First-principles data

r2SCAN predicts that CoZrP [Pnma, #62] has a width of the hyperbolic range of photon energy of 0.00 eV, a chroma C* of 2, a lightness L* of 76.1, a redness a* of 2, a yellowness b* of 2 and a share of sunlight that a flat surface absorbs of 46 %.